First-principles data

* aluminum nitride, silicon–vacancy complex (Si$_{Al}$–Va$_{N}$), charge +1, spin 1/2, about Cs symmetry, nucleus: N with 1 Si at 1.80 Å and 3 Al at 1.91 to 1.94 Å, 1.8 Å from the atom with the most spin: PBEsol on HSE06 geometries isotropic part of the nitrogen-14 hyperfine tensor 18.0 MHz, dipolar hyperfine coupling T of ¹⁴N (A∥ = A$_{iso}$ + 2T) 2.28 MHz, e²Qq/h (¹⁴N) 0.91 MHz, Voronoi spin population of the atom 0.051 electrons
* gallium nitride, fluorine–fluorine complex (F$_{N}$–F$_{N}$), charge +1, spin 1/2, about C1 symmetry, nucleus: N with 4 Ga at 1.94 to 1.95 Å, 1.95 Å from the atom with the most spin: HSE06 (remark: this charge is never the stable one) isotropic part of the nitrogen-14 hyperfine tensor 28.6 MHz, dipolar hyperfine coupling T of ¹⁴N (A∥ = A$_{iso}$ + 2T) 3.28 MHz, Voronoi spin population of the atom 0.072 electrons, integrated s spin density inside the atomic PAW sphere 0.010 electrons, p-projected spin magnetization within the atom's PAW sphere 0.044 electrons
* cubic boron nitride, carbon–silicon complex (C$_{N}$–Si$_{B}$), charge +1, spin 1/2, about C3v symmetry, nucleus: N with 4 B at 1.56 to 1.58 Å, 2.43 Å from the atom with the most spin, mean of 3 alike: HSE06 (remark: probably depends on the cell's size) isotropic part of the nitrogen-14 hyperfine tensor 4.82 MHz, dipolar hyperfine coupling T of ¹⁴N (A∥ = A$_{iso}$ + 2T) 4.51 MHz, e²Qq/h (¹⁴N) 0.59 MHz, η$_{Q}$ 0.05, Voronoi spin population of the atom 0.071 electrons, integrated s spin density inside the atomic PAW sphere 0.003 electrons
* beta-silicon nitride, mercury substitutional on silicon, charge +1, spin 3/2, about C1 symmetry, nucleus: N with 2 Si at 1.71 Å and 1 Hg at 2.15 Å, 3.19 Å from the atom with the most spin: PBEsol on HSE06 geometries (remark: the ground state is unsure) isotropic part of the nitrogen-14 hyperfine tensor 4.92 MHz, dipolar hyperfine coupling T of ¹⁴N (A∥ = A$_{iso}$ + 2T) 5.67 MHz, e²Qq/h (¹⁴N) 2.21 MHz, Voronoi spin population of the atom 0.416 electrons